| crystal | symmetry | system | method | remark | cell spin magnetic moment [μB] | largest local magnetic moment (spin contribution) [μB] |
|---|---|---|---|---|---|---|
| spinel ZnIn2O4 | Fd-3m | neutral F interstitial, 28-atom cell | DFT-PBE | doubtful | 0.358 | 0.054 |
| ZrSn2S6 | P-3m1 | Ta substituting for Zr, 1 in 4 | RPBE | doubtful | 0.334 | 0.120 |